Computed values

With r2SCAN+rVV10, we obtain for Hg3Br2 (space group C2/m) a largest principal effective mass of holes of 2.02 mₑ, a m*_DOS,h of 1.57 mₑ, an energy separation between the highest and second-highest valence bands at the VBM k-point of 1.11 eV and a smallest energy separation to the next band among states near the valence band maximum of 1.00 eV.

Calculations on Sr3Mn4Hg2P6 (space group C2/m) with HSE06 yield a calculated minimum direct energy gap of 0.87 eV.